ωB97X-D3(BJ) predicts that gaseous NiCl2(NHMe2)⁺ (quartet, in loosely held pieces, cation of: dichloro(dimethylamine)nickel) (remark: a ground state's spin is unsure) has a shortest Ni-Cl distance of 2.072 Å and a Ni-N distance of 3.568 Å.